Computed values

## amorphous Al2O3 with 7.2 OH per nm², full inhibitor layer of aniline (bound by aniline + OH* → C6H6N* + H2O), 1.11 nm² cell, 4.5 molecules per nm²
r2SCAN+rVV10 results
remark: one patch of a glass that a learned potential made; the full layer is unfavourable at 200 °C and 100 Pa; the slab has a lower form
average nitrogen–aluminum distance for the bonds that attach the adsorbate to the surface: 1.93 Å
mean net Bader charge of the largest adsorbed fragment per molecule: -0.83 e
change in the cell's dipole moment from the uninhibited surface (positive if its positive end points outward): -0.28 e Å